formula, space group, system, functional, remark, E_surf [J/m²]
MgMnBi2S4Br2, C2/m, "(010) surface, 7.8 Å film", DFT (r2SCAN), not the ground state, 0.41
orthorhombic bismuth trifluoride, -, "(100) face, d_slab = 13.0 Å", DFT (r2SCAN), -, 0.55
Rb2LiVS4, Fddd, "(010) surface, 16.3 Å film", DFT (r2SCAN), -, 0.25
YGaN2, "P3m1, #156", "(11-20) face, d_slab = 7.0 Å", TM, -, 0.94